Calculated properties

Formula; Symmetry; System; Functional; Result
Cs₂PdI₂Br₄; I4/mmm; neutral I(Br), 36-atom cell; HISS; "calculated widest DOS gap near the Fermi level EF 1.668 eV; calculated occupied-unoccupied gap 1.668 eV"
Ga₇P₃As₃Sb; Cm; neutral V(P) (site 3 of 3), 42-atom cell, from the pure elements; DFT (r2SCAN); formation enthalpy 3.71 eV